Crystal	Symmetry	System	Theory	Result
CaTaIr	P4/nmm, #129	193Ir Mössbauer resonance	DFT-r2SCAN	Ir Mössbauer ΔE<sub>Q</sub> -2.28 mm/s; V<sub>zz</sub> at the Ir nucleus -14.8 ×10²¹ V/m²; asymmetry parameter η of the Ir EFG tensor 0.00
Hf<sub>2</sub>IrGa<sub>2</sub>	P4/mnc, #128	193Ir Mössbauer resonance	DFT-r2SCAN	Ir Mössbauer ΔE<sub>Q</sub> 0.82 mm/s; V<sub>zz</sub> at the Ir nucleus 5.31 ×10²¹ V/m²; asymmetry parameter η of the Ir EFG tensor 0.00
Pd3Pt2Au2	P-1	197Au Mössbauer spectrum	DFT-r2SCAN	Au Mössbauer ΔE<sub>Q</sub> -0.19 mm/s; V<sub>zz</sub> at the Au nucleus -1.81 ×10²¹ V/m²; asymmetry parameter η of the Au EFG tensor 0.25
LaPdAu2	Pmmn	197Au Mössbauer spectrum	DFT-r2SCAN	Au Mössbauer ΔE<sub>Q</sub> -1.88 mm/s; V<sub>zz</sub> at the Au nucleus -17.5 ×10²¹ V/m²; asymmetry parameter η of the Au EFG tensor 0.29
Y<sub>2</sub>IrAgC	P4/mmm, #123	193Ir Mössbauer resonance	DFT-r2SCAN	Ir Mössbauer ΔE<sub>Q</sub> -9.78 mm/s; V<sub>zz</sub> at the Ir nucleus -63.4 ×10²¹ V/m²; asymmetry parameter η of the Ir EFG tensor 0.00
CoIr<sub>3</sub>	P6<sub>3</sub>/mmc, #194	193Ir Mössbauer resonance	DFT-r2SCAN	Ir Mössbauer ΔE<sub>Q</sub> 0.26 mm/s; V<sub>zz</sub> at the Ir nucleus 1.61 ×10²¹ V/m²; asymmetry parameter η of the Ir EFG tensor 0.45
La<sub>6</sub>Ir<sub>3</sub>Au<sub>2</sub>	C2/m, #12	197Au Mössbauer resonance	DFT-r2SCAN	Au Mössbauer ΔE<sub>Q</sub> 0.26 mm/s; V<sub>zz</sub> at the Au nucleus 2.41 ×10²¹ V/m²; asymmetry parameter η of the Au EFG tensor 0.45
CrPt<sub>2</sub>Au	P4/mmm, #123	197Au Mössbauer resonance	DFT-r2SCAN	Au Mössbauer ΔE<sub>Q</sub> -0.78 mm/s; V<sub>zz</sub> at the Au nucleus -7.34 ×10²¹ V/m²; asymmetry parameter η of the Au EFG tensor 0.00
LiCm<sub>2</sub>IrO<sub>6</sub>	P2<sub>1</sub>/c, #14	193Ir Mössbauer resonance	DFT-r2SCAN	Ir Mössbauer ΔE<sub>Q</sub> 2.94 mm/s; V<sub>zz</sub> at the Ir nucleus 18.5 ×10²¹ V/m²; asymmetry parameter η of the Ir EFG tensor 0.44
KSr<sub>2</sub>IrH<sub>8</sub>	P-3m1, #164	193Ir Mössbauer resonance	DFT-r2SCAN	Ir Mössbauer ΔE<sub>Q</sub> -0.23 mm/s; V<sub>zz</sub> at the Ir nucleus -1.52 ×10²¹ V/m²; asymmetry parameter η of the Ir EFG tensor 0.00
NiRh<sub>2</sub>Ir	I4/mmm, #139	193Ir Mössbauer resonance	DFT-r2SCAN	Ir Mössbauer ΔE<sub>Q</sub> -0.56 mm/s; V<sub>zz</sub> at the Ir nucleus -3.61 ×10²¹ V/m²; asymmetry parameter η of the Ir EFG tensor 0.03
NiIr<sub>4</sub>ZnGa<sub>2</sub>	P4/mmm, #123	193Ir Mössbauer resonance	DFT-r2SCAN	Ir Mössbauer ΔE<sub>Q</sub> 0.29 mm/s; V<sub>zz</sub> at the Ir nucleus 1.89 ×10²¹ V/m²; asymmetry parameter η of the Ir EFG tensor 0.21
La<sub>3</sub>Ir<sub>2</sub>Si<sub>3</sub>	Cmcm, #63	193Ir Mössbauer resonance	DFT-r2SCAN	Ir Mössbauer ΔE<sub>Q</sub> 2.97 mm/s; V<sub>zz</sub> at the Ir nucleus 19.3 ×10²¹ V/m²; asymmetry parameter η of the Ir EFG tensor 0.05
Co2AuSi4	R-3m	197Au Mössbauer spectrum	DFT-r2SCAN	Au Mössbauer ΔE<sub>Q</sub> -4.56 mm/s; V<sub>zz</sub> at the Au nucleus -43.0 ×10²¹ V/m²; asymmetry parameter η of the Au EFG tensor 0.00
Rh<sub>4</sub>Ir	I4/m, #87	193Ir Mössbauer resonance	DFT-r2SCAN	Ir Mössbauer ΔE<sub>Q</sub> 0.15 mm/s; V<sub>zz</sub> at the Ir nucleus 0.99 ×10²¹ V/m²; asymmetry parameter η of the Ir EFG tensor 0.00
Ti2VAuC	P4/mmm	197Au Mössbauer spectrum	DFT-r2SCAN	Au Mössbauer ΔE<sub>Q</sub> 0.12 mm/s; V<sub>zz</sub> at the Au nucleus 1.17 ×10²¹ V/m²; asymmetry parameter η of the Au EFG tensor 0.11
Rb3K2AuBi2	R-3m	197Au Mössbauer spectrum	r²SCAN+rVV10	Au Mössbauer ΔE<sub>Q</sub> -4.78 mm/s; V<sub>zz</sub> at the Au nucleus -45.1 ×10²¹ V/m²; asymmetry parameter η of the Au EFG tensor 0.00
HfIrZn	Cmcm, #63	193Ir Mössbauer resonance	DFT-r2SCAN	Ir Mössbauer ΔE<sub>Q</sub> -0.24 mm/s; V<sub>zz</sub> at the Ir nucleus -1.48 ×10²¹ V/m²; asymmetry parameter η of the Ir EFG tensor 0.48
Mg2CoIrGe2	Ibam	193Ir Mössbauer spectrum	DFT-r2SCAN	Ir Mössbauer ΔE<sub>Q</sub> 1.95 mm/s; V<sub>zz</sub> at the Ir nucleus 12.6 ×10²¹ V/m²; asymmetry parameter η of the Ir EFG tensor 0.15
La<sub>2</sub>IrPd<sub>3</sub>Sn<sub>4</sub>	P-4m2, #115	193Ir Mössbauer resonance	DFT-r2SCAN	Ir Mössbauer ΔE<sub>Q</sub> -1.48 mm/s; V<sub>zz</sub> at the Ir nucleus -9.61 ×10²¹ V/m²; asymmetry parameter η of the Ir EFG tensor 0.00
Nb2Fe3Ir	R-3m	193Ir Mössbauer spectrum	DFT-r2SCAN	Ir Mössbauer ΔE<sub>Q</sub> -0.94 mm/s; V<sub>zz</sub> at the Ir nucleus -6.12 ×10²¹ V/m²; asymmetry parameter η of the Ir EFG tensor 0.00
MgHf<sub>2</sub>Ir<sub>2</sub>	P4/mbm, #127	193Ir Mössbauer resonance	DFT-r2SCAN	Ir Mössbauer ΔE<sub>Q</sub> 1.33 mm/s; V<sub>zz</sub> at the Ir nucleus 7.51 ×10²¹ V/m²; asymmetry parameter η of the Ir EFG tensor 0.99
potassium sodium iridium chloride KNa2IrCl6	R3	Ir-193 Moessbauer spectrometry	r²SCAN+rVV10	Ir Mössbauer ΔE<sub>Q</sub> 0.07 mm/s; V<sub>zz</sub> at the Ir nucleus 0.45 ×10²¹ V/m²; asymmetry parameter η of the Ir EFG tensor 0.00
CrTiIrO6	P42nm	193Ir Mössbauer spectrum	DFT-r2SCAN	Ir Mössbauer ΔE<sub>Q</sub> 3.16 mm/s; V<sub>zz</sub> at the Ir nucleus 20.5 ×10²¹ V/m²; asymmetry parameter η of the Ir EFG tensor 0.12
Y<sub>2</sub>AuGa<sub>3</sub>	P3m1, #156	197Au Mössbauer resonance	DFT-r2SCAN	Au Mössbauer ΔE<sub>Q</sub> 2.65 mm/s; V<sub>zz</sub> at the Au nucleus 25.0 ×10²¹ V/m²; asymmetry parameter η of the Au EFG tensor 0.00
RuIrGe<sub>2</sub>	Pmc2<sub>1</sub>, #26	193Ir Mössbauer resonance	DFT-r2SCAN	Ir Mössbauer ΔE<sub>Q</sub> 3.15 mm/s; V<sub>zz</sub> at the Ir nucleus 19.5 ×10²¹ V/m²; asymmetry parameter η of the Ir EFG tensor 0.55
HfRh<sub>2</sub>Ir	P4/mmm, #123	193Ir Mössbauer resonance	DFT-r2SCAN	Ir Mössbauer ΔE<sub>Q</sub> -1.19 mm/s; V<sub>zz</sub> at the Ir nucleus -7.70 ×10²¹ V/m²; asymmetry parameter η of the Ir EFG tensor 0.00
WIr	P4/mmm, #123	193Ir Mössbauer resonance	DFT-r2SCAN	Ir Mössbauer ΔE<sub>Q</sub> -0.82 mm/s; V<sub>zz</sub> at the Ir nucleus -5.33 ×10²¹ V/m²; asymmetry parameter η of the Ir EFG tensor 0.00
NbPtAu	Cmcm	197Au Mössbauer spectrum	DFT-r2SCAN	Au Mössbauer ΔE<sub>Q</sub> -0.42 mm/s; V<sub>zz</sub> at the Au nucleus -3.54 ×10²¹ V/m²; asymmetry parameter η of the Au EFG tensor 0.90
Zr<sub>5</sub>Ir<sub>3</sub>	P6<sub>3</sub>/mcm, #193	193Ir Mössbauer resonance	DFT-r2SCAN	Ir Mössbauer ΔE<sub>Q</sub> 0.33 mm/s; V<sub>zz</sub> at the Ir nucleus 2.14 ×10²¹ V/m²; asymmetry parameter η of the Ir EFG tensor 0.09
Y<sub>2</sub>AuC	P6<sub>3</sub>/mmc, #194	197Au Mössbauer resonance	DFT-r2SCAN	Au Mössbauer ΔE<sub>Q</sub> 1.68 mm/s; V<sub>zz</sub> at the Au nucleus 15.9 ×10²¹ V/m²; asymmetry parameter η of the Au EFG tensor 0.00
SrBiAuSe<sub>3</sub>	P2<sub>1</sub>/m, #11	197Au Mössbauer resonance	r²SCAN+rVV10	Au Mössbauer ΔE<sub>Q</sub> 3.43 mm/s; V<sub>zz</sub> at the Au nucleus 31.7 ×10²¹ V/m²; asymmetry parameter η of the Au EFG tensor 0.34